Calculations on TaSi3C4 (P3m1) with DFT-PBE yield a ΔHf of -0.08 eV per atom.

With r²SCAN+D3(BJ), we obtain for Ga2S2Se (P-3m1) (remark: doubtful: it includes the strain energy of another functional's geometry) a ΔHf of -0.54 eV per atom.

With SCAN, we obtain for HfZrN (Pm) (remark: doubtful: it includes the strain energy of another functional's geometry) a ΔHf of -1.37 eV per atom.

With DFT-PBEsol, we obtain for BAl2AsSb2 (Cm) a ΔHf of 0.03 eV per atom.

With LAK, we obtain for TaNbO4 (Cmmm) (remark: doubtful: it includes the strain energy of another functional's geometry) a ΔHf of -2.79 eV per atom.

Calculations on Ga2Al3P4As (R3m) with DFT-PBE yield a ΔHf of -0.51 eV per atom.

With LAK, we obtain for Ir3NiSi4 (R3) (remark: doubtful: it includes the strain energy of another functional's geometry) a ΔHf of -0.49 eV per atom.

With DFT-r2SCAN, we obtain for Ru2P (P-62m) (remark: doubtful: it includes the strain energy of another functional's geometry) a ΔHf of -0.39 eV per atom.

Calculations on BePbF4 (Pnma) with SevenNet-l3i5 (machine-learned potential) (remark: doubtful: it includes the strain energy of another functional's geometry) yield a ΔHf of -2.85 eV per atom.

Calculations on KAg2I3 (Cmcm) with SevenNet-0 (machine-learned potential) yield a ΔHf of -0.78 eV per atom.

With DFT-PBE, we obtain for HfZrCl8 (P2) (remark: doubtful: it includes the strain energy of another functional's geometry) a ΔHf of -1.86 eV per atom.

With r²SCAN+D3(BJ), we obtain for LiCdAuSn (F-43m) a ΔHf of -0.27 eV per atom.

Calculations on HfWO5 (Pm) with DFT-PBE (remark: doubtful: it includes the strain energy of another functional's geometry) yield a ΔHf of -2.62 eV per atom.

With DFT-PBEsol, we obtain for TaVO5 (I4mm) a ΔHf of -2.43 eV per atom.

Calculations on Al2PSb (R3m) with PET-OMAD-S (machine-learned potential) yield a ΔHf of -0.27 eV per atom.

Calculations on 1T-NbSe2 with PBE+D3(BJ) yield a ΔHf of -0.83 eV per atom.

With DFT-PBE, we obtain for Sn2GeSi3N8 (Pm) (remark: doubtful) a ΔHf of -0.35 eV per atom.

Calculations on Pr2NiTiO6 (Fm-3m) with DFT-PBEsol yield a ΔHf of -2.72 eV per atom.

Calculations on La5Pb3Br (P63/mcm) with DFT (LDA) (remark: doubtful: it includes the strain energy of another functional's geometry) yield a ΔHf of -1.00 eV per atom.

Calculations on SnSiC2 (P3m1) with PET-MAD-S 1.6 (machine-learned potential) yield a ΔHf of 0.37 eV per atom.

With PET-OMat-S (machine-learned potential), we obtain for Cs5Cl3Br2 (Immm) a ΔHf of -2.04 eV per atom.

Calculations on RuAgCu (P3m1) with PW91 (remark: doubtful: it includes the strain energy of another functional's geometry) yield a ΔHf of 0.35 eV per atom.

Calculations on MgCdZn3Se5 (R3m) with RPBE (remark: doubtful: it includes the strain energy of another functional's geometry) yield a ΔHf of -0.72 eV per atom.

With PBE+U, we obtain for CsInVF5 (Imma) a ΔHf of -2.90 eV per atom.

With MACE-MPA-0 (machine-learned potential), we obtain for Zn2SeTe (R3m) a ΔHf of -0.58 eV per atom.

With DFT-PBE, we obtain for Ru3NiSi3 (Pnma) a ΔHf of -0.55 eV per atom.

With WC, we obtain for NiMo (P2/m) a ΔHf of 0.06 eV per atom.

Calculations on NaBiTi2O6 (P4mm) with DFT (LDA) (remark: doubtful: it includes the strain energy of another functional's geometry) yield a ΔHf of -2.72 eV per atom.

Calculations on CaLa2TiO6 (P21/c) with MACE-MPA-0 (machine-learned potential) yield a ΔHf of -3.46 eV per atom.

With DFT-PBE, we obtain for CoFe (Cmmm) (remark: doubtful: it includes the strain energy of another functional's geometry) a ΔHf of 0.00 eV per atom.

Calculations on RbKTe3 (Cmc21) with DFT-PBEsol yield a ΔHf of -0.69 eV per atom.

With DFT-PBEsol, we obtain for B4N3As (Pmm2) a ΔHf of -0.50 eV per atom.